Calculated properties

crystal; case; functional; remark; result
amorphous In-Ga-Zn oxide (In:Ga:Zn = 3:2:1); O atom (bonded to 1 In and 2 Ga at 1.84 to 2.07 Å), defect-free, quenched sample 8; HSE06 on r2SCAN geometries; "such values missed their lab check; a learned potential made the glass"; nuclear quadrupole coupling constant C_Q of ¹⁷O 5.12 MHz
*CHCHCH + *O → *CHCHC + *OH on Rh(100); -; harmonic transition-state theory on r2SCAN+rVV10//rev-vdW-DF2; the same calculation in rev-vdW-DF2 missed its lab check on barriers; "log10 of the forward rate constant in site⁻¹ s⁻¹ at 200 °C and unit coverages 4.3; log10 of the forward rate constant in site⁻¹ s⁻¹ at 300 °C and unit coverages 5.7; log10 of the forward rate constant in site⁻¹ s⁻¹ at 400 °C and unit coverages 6.7; base-10 logarithm of the per-site reverse rate constant in s⁻¹ at 300 °C and unit coverages 7.4"
orthorhombic (Pca2_1) ZrO2(001) ferroelectric capacitor with Ti(0001) electrodes at zero bias; 8-cation-layer monodomain film, sharp interfaces, hcp Ti electrodes strained to the film lattice, P referenced to cubic fluorite; spin-polarized r2SCAN+rVV10 on geometries relaxed without spin; "the same calculation in HSE06 missed its lab check; the film became distorted at an interface"; "Schottky barrier for electrons ΦBn (P away from the contact) 0.76 eV; electron injection barrier at the electrode to which the polarization points 0.45 eV"
single silicon atom on the (100) face of tungsten; -; RPBE; the same calculation in r2SCAN+rVV10 missed its lab check on barriers; "ΔE_hop, easy direction 1.908 eV; activation energy for adatom hopping in the second easiest direction 1.981 eV; activation energy for adatom exchange with a surface atom 2.128 eV"
bare m-WO3(001); reaction HfCl4 → HfCl3* + Cl* (dissociative adsorption), 1.08 nm² surface cell; rev-vdW-DF2//r2SCAN+rVV10; not checked against measurements; "reactant adsorption energy (negative if bound) -1.22 eV; product energy referenced to the separated reactants -0.80 eV"
the reaction Ru(dmpd)2* + O* → Ru(dmpd)* + CH3C(CH2)CHC(CH3)CH2O* on Ru(0001); dmpd: 2,4-dimethylpentadienyl; harmonic transition-state theory on r2SCAN+rVV10//rev-vdW-DF2; "the same calculation in rev-vdW-DF2 missed its lab check on barriers; the path may rise further; only an estimate, as no saddle converged"; "log10 of the forward rate constant in site⁻¹ s⁻¹ at 200 °C and unit coverages 10.3; log10 of the forward rate constant in site⁻¹ s⁻¹ at 300 °C and unit coverages 10.5; log10 of the forward rate constant in site⁻¹ s⁻¹ at 400 °C and unit coverages 10.6; base-10 logarithm of the per-site reverse rate constant in s⁻¹ at 300 °C and unit coverages -7.0"
cation-deficient rocksalt Zn0.67Mg0.33O with 4.17% Sc and 2.08% compensating vacancies on the cation sublattice; fully relaxed Zn29Mg16Sc2O48 supercell, one special quasi-random structure; GGA-PBEsol; the same calculation in r2SCAN+rVV10 missed its lab check; energy referenced to the wurtzite polymorph 25.6 meV per formula unit
amorphous indium gallium oxide with an atomic In:Ga ratio of 1:1; "O atom (neighbours In at 2.08 Å (which has 5 O), In at 2.10 Å (6 O), In at 2.13 Å (5 O); 2.38 Å from the defect) at an O vacancy (charge +2; the missing O was bonded to 3 In and 1 Ga; nearest metals In at 2.1 Å, Ga at 2.2 Å, In at 2.3 Å, In at 2.6 Å and Ga at 3.4 Å)"; LAK with a full core hole on r2SCAN geometries; "such values missed their lab check; a learned potential made the glass"; "O K-edge absorption onset shift relative to the same atom without the defect -0.56 eV; O K-edge absorption centroid shift relative to the same atom without the defect 0.24 eV"
amorphous indium zinc oxide with an atomic In:Zn ratio of 1:2; "O atom (bonded to 1 In and 3 Zn; 3.10 Å from the defect) at an O vacancy holding one H (charge -1; as H on metal; the missing O was bonded to 2 In and 2 Zn; nearest metals Zn at 1.9 Å, In at 2.1 Å, Zn at 2.4 Å, In at 2.5 Å and Zn at 2.9 Å)"; LAK on r2SCAN geometries; "such values missed their lab check; a learned potential made the glass; it may ionize in a larger cell; metals trap two of the electrons, and in HSE06 such forms are almost never as stable as charge +1; includes a lasting rearrangement of the glass"; nuclear quadrupole coupling constant C_Q of ¹⁷O 3.29 MHz
germanium-I; Si–Si defect pair (Si_Ge–Si_Ge), at the measured lattice, charge 0, D3d symmetry, atom: the other of the defect's two Si, with 1 Si and 3 Ge as neighbours; r²SCAN; -; "single-atom spring constant k_max along the stiffest direction with all other atoms clamped 12.8 eV/Å²; on-site force constant along the intermediate principal axis (all other atoms fixed) 12.2 eV/Å²; smallest eigenvalue of the on-site force-constant matrix with all other atoms held fixed 12.2 eV/Å²"
H diffusion along the coincidence interface of Rh(111) with two sheets of graphene; near-coincidence match of 13:16 surface cells, in-plane rotation 13.9°, misfit accommodated by straining graphene -1.6% and -1.6%; r2SCAN+rVV10; "the same calculation in r2SCAN missed its lab check; an idealized interface"; "sum of migration energy along [-101] and any defect formation energy 0.20 eV; sum of migration energy along [1-21] and any defect formation energy 0.20 eV; activation energy in the easiest direction minus the bulk value -0.21 eV; activation energy in the easiest direction minus the bulk value, plus the segregation energy -0.99 eV"
Si–N bond cleavage by H3PO4 together with H3O⁺ in the silicon nitride cluster model Si(NHSiH3)(NH2)2-NHSiH3 in aqueous solution; associative reaction path, 1 M etchant as a preformed complex, 3 added explicit waters; ωB97M-V/C-PCM//B3LYP-D4; this method missed its lab check; "free energy of the pre-reaction complex with respect to the isolated reactants at 25 °C -16.1 kJ mol⁻¹; ΔG‡(TS1) vs. separated reactants (Si–O formation, 25 °C) -3.1 kJ mol⁻¹; Gibbs free energy of the first intermediate (adduct) relative to the separated reactants at 25 °C -78.5 kJ mol⁻¹; G_rel of the 2nd TS (H transfer, 25 °C, reference: reactants at infinite separation) -43.6 kJ mol⁻¹; G_rel of intermediate 2 (adduct, 25 °C, reference: reactants at infinite separation) -54.0 kJ mol⁻¹; Gibbs energy ΔG of transition state 3 (hydrogen transfer step) with respect to infinitely separated reactants at 25 °C -31.3 kJ mol⁻¹"
gaseous Mo(CO)5; name: pentacarbonylmolybdenum; binary-encounter-Bethe (BEB) theory on G0W0 levels//ωB97X-D3(BJ); not checked against measurements; "total electron-impact ionization cross section Q_ion(10 eV) 0.856 Å²; total electron-impact ionization cross section Q_ion(12 eV) 1.81 Å²; total electron-impact ionization cross section Q_ion(15 eV) 3.10 Å²; total electron-impact ionization cross section Q_ion(20 eV) 6.91 Å²; total electron-impact ionization cross section Q_ion(30 eV) 13.3 Å²; total electron-impact ionization cross section Q_ion(50 eV) 19.0 Å²"
hexagonal boron nitride; B–vacancy defect pair (B_N–V_N), at the measured lattice, charge 0, spin 1/2, about Cs symmetry, nucleus: N with 3 B at 1.44 to 1.45 Å, 3.59 Å from the atom with the most spin, mean of 2 alike; DD-PBE0 on HSE06 geometries; -; "isotropic ¹⁴N hfcc 2.56 MHz; dipolar hyperfine coupling T of ¹⁴N (A∥ = A_iso + 2T) 0.78 MHz; e²Qq/h (¹⁴N) -0.11 MHz; Voronoi spin population of the atom 0.017 electrons"
cuprite (copper(I) oxide); interstitial H (H_i), charge +1, Cs symmetry, local vibrational mode: the 2nd highest of 6 found about its light atoms, a bend or wag of H across its bond to O; r²SCAN; the structure may be metastable in r2SCAN; "proportion of the vibrational mode's kinetic energy localised on the hydrogen of the defect 0.93; modal KE fraction (O neighbour, 0.98 Å from defect H) 0.06; tilt of the defect H atom's oscillation direction away from ⟨110⟩ 26 deg"
the aqueous cleavage of the Si-O bond of Si(C6H5)(OH)2-OSiH3 (a cluster model of a low-k film or a silane's monolayer) by OH⁻; 3 further explicit waters, etchant at 1 mol/L, associative path; PBE0-D3(BJ)/SMD//B3LYP-D4; this method missed its lab check; "Gibbs free energy barrier at 25 °C (largest rise from the reactants or any preceding minimum) 49.8 kJ mol⁻¹; decadic logarithm of the Eyring–Polanyi rate per bond in s⁻¹ at 25 °C with etchant at 1 mol dm⁻³ 4.1"